PBEsol on r²SCAN+rVV10 geometries gives a free-standing (001) slab of polar orthorhombic (Pca21) Hf0.5Zr0.5O2 with 6 cation layers (polar axis c, Hf and Zr in alternating planes, 1×2 cell, with 2 OH⁻ on the positive face and 2 H⁺ on the negative face, doped with 2 Sc for Hf and 1 O vacancy per 53 Å² cell, dopants in the outermost cation layer at the negative face) (remark: the same calculation in r2SCAN+rVV10 missed its lab check; includes a rearrangement of a face with the dopants in the middle) a segregation energy from the film's middle (negative if favorable) of -0.399 eV per Sc. one-shot HSE06 on r²SCAN+rVV10 orbitals and geometries predicts that a free-standing (-111) film of 6 cation layers cut from monoclinic (P21/c) ZrO2 (bare, doped with 2 Sc for Zr and 1 O vacancy per 44 Å² cell, dopants in the outermost cation layer) (remark: the same calculation in r2SCAN+rVV10 missed its lab check) has a segregation energy from the film's middle (negative if favorable) of -0.559 eV per Sc. LDA on r²SCAN+rVV10 geometries gives a free-standing (10-10) film of 6 cation layers cut from wurtzite (P63mc) AlN (3×2 cell, bare, doped with 1 Sc for Al per 92 Å² cell, dopants in the outermost cation layer) (remark: the same calculation in r2SCAN+rVV10 missed its lab check) a segregation energy from the film's middle (negative if favorable) of -1.008 eV per Sc.